Mo(C6H6)2* → Mo(C6H6)* + C6H6* on Mo(110) with 1.1 C6H6/nm² preadsorbed, slab cell with a surface area of 1.75 nm² by RPBE//rev-vdW-DF2 (remark: the barrier may be too high, as the path starts above the reactants' lowest state; a lower path, on which other bonds change too, may exist; the path may rise further; any barrier to entering the layer is left out; only an estimate, as no saddle converged) => TS energy vs. gas-phase reactant 1.84 eV
the reaction SiH4* → SiH3* + H* on Ru(0001) precovered with 11.8 Si per nm², 1.02 nm² cell by rev-vdW-DF2 (remark: this method missed its lab check on clean surfaces' barriers; the layer has a lower arrangement that the search missed) => TS energy vs. gas-phase reactant 0.02 eV